compound & symmetry & functional & phonon resistivity ρ$_{ph}$ perpendicular to c at T = 300 K [micro-ohm cm] & phonon-limited resistivity along the c axis at 300 K [micro-ohm cm] & λ & electronic mean free path ℓ at 300 K [nm] \\
\hline
hexagonal PtPd & P6$_3$/mmc & PBEsol & 12.47 & 22.46 & 0.465 & 4.112 \\